DD-r2SCANH predicts that CuSmBaS₃ (No. 63) (remark: 4f levels left out) has a difference between the lowest direct and fundamental band gaps (E_dir − E_g) in DD-r2SCANH of 0.23 eV.

DD-r2SCANH with spin-orbit coupling predicts that In2O3 (Pbcn) has a difference between the lowest direct and fundamental band gaps (E_dir − E_g) in DD-r2SCANH of 0.00 eV.

DD-r2SCANH with spin-orbit coupling predicts that In₂Zn₅S₈ (No. 3) has a difference between the lowest direct and fundamental band gaps (E_dir − E_g) in DD-r2SCANH of 0.00 eV.

DD-r2SCANH with spin-orbit coupling predicts that TiBi₂O₅ (No. 36) has a difference between the lowest direct and fundamental band gaps (E_dir − E_g) in DD-r2SCANH of 0.07 eV.

DD-r2SCANH with spin-orbit coupling gives HgMg₂S₃ (No. 36) a difference between the lowest direct and fundamental band gaps (E_dir − E_g) in DD-r2SCANH of 0.00 eV.

DD-r2SCANH with spin-orbit coupling gives Pt₃Cs₂Se₄ (No. 69) a difference between the lowest direct and fundamental band gaps (E_dir − E_g) in DD-r2SCANH of 0.15 eV.

DD-r2SCANH with spin-orbit coupling gives barium polonide (BaPo) (No. 225) a difference between the lowest direct and fundamental band gaps (E_dir − E_g) in DD-r2SCANH of 0.54 eV.

DD-r2SCANH with spin-orbit coupling predicts that WBaN₃ (No. 12) has a difference between the lowest direct and fundamental band gaps (E_dir − E_g) in DD-r2SCANH of 0.05 eV.

DD-r2SCANH with spin-orbit coupling predicts that ordered InSb₀.₂₅P₀.₇₅ (No. 215) has a difference between the lowest direct and fundamental band gaps (E_dir − E_g) in DD-r2SCANH of 0.00 eV.

DD-r2SCANH with spin-orbit coupling gives orthorhombic perovskite calcium hafnate a difference between the lowest direct and fundamental band gaps (E_dir − E_g) in DD-r2SCANH of 0.00 eV.

DD-r2SCANH predicts that NdBr₂Cl (No. 6) (remark: 4f levels left out) has a difference between the lowest direct and fundamental band gaps (E_dir − E_g) in DD-r2SCANH of 0.00 eV.

DD-r2SCANH with spin-orbit coupling gives CdCu₂SiTe₂Se₂ (No. 42) a difference between the lowest direct and fundamental band gaps (E_dir − E_g) in DD-r2SCANH of 0.00 eV.